Simulation summary

compound  space group  case  method  remark  cleavage energy [J/m2]
trigonal phosphorus  #164  2D form, N = 2 layers  DFT-LDA  -  0.34
trigonal SbSe₂  #164  2D form, N = 3 layers  vdW-DF2  -  0.34
monoclinic HfVS₂Se₂  #8  2D form, N = 2 layers  r2SCAN+D3(BJ)  -  0.39
orthorhombic indium sulfide  #36  2D form, N = 2 layers  r2SCAN+D3(BJ)  -  0.32
trigonal Mg₂Al₂Se₃Te₂  #164  2D form, 1 ML  PBEsol+D3(BJ)  -  0.49
monoclinic Hf₂SnSe₅Te  #8  2D form, 1 ML  HSE06+D3  -  0.22
CaThI6  C2/m  sheet, 1 layer  r2SCAN+D3(BJ)  -  0.18
trigonal Ag₂HfCl₆  #162  2D form, N = 4 layers  rVV10  -  0.25
monoclinic SnWMoS₆  #8  2D form, 1 ML  HSE06+D3  -  0.30
Th2S2SeH2  R-3m  sheet, 2 layers  rVV10  -  0.37
orthorhombic BiSbTe₃  #31  2D form, 1 ML  HSE06+D3  -  0.24
monoclinic ZrS₂Br₂  #12  2D form, N = 2 layers  rVV10  -  0.28
monoclinic antimony trisulfide  #11  2D form, N = 2 layers  r2SCAN+D3(BJ)  -  0.41
orthorhombic antimony selenide  #62  2D form, 1 ML  PET-OMAD-S+D3(BJ) (machine-learned potential)  -  0.90
monoclinic Hf₂Pt₂S₃Se₅  #8  2D form, 1 ML  r2SCAN+D3(BJ)  -  0.39
trigonal Al₂Si₂P₃Br₃  #157  2D form, 1 ML  r2SCAN+D3(BJ)  -  0.20
rhombohedral Te₂As₂Se  #166  2D form, N = 3 layers  HSE06+D3  -  0.27
rhombohedral tin disulfide  #166  2D form, N = 3 layers  PET-OMAD-S+D3(BJ) (machine-learned potential)  -  0.53
monoclinic SnPtSe₄  #12  2D form, N = 3 layers  optB88-vdW  -  0.38
TaWReS6  Cm  sheet, 1 layer  SevenNet-0+D3(BJ) (machine-learned potential)  -  0.58
rhombohedral tin ditelluride  #166  2D form, 1 ML  rev-vdW-DF2  -  0.44
monoclinic RhSbSe₄  #12  2D form, 1 ML  r2SCAN+D3(BJ)  -  0.38
rhombohedral ordered InTe₀.₅S₀.₅  #160  2D form, N = 2 layers  r2SCAN+D3(BJ)  -  0.28
HfZrSe3Te  C2/m  sheet, 2 layers  r2SCAN+D3(BJ)  doubtful: differences from other cells or methods may come from unequal k-meshes, smearings or other settings  0.38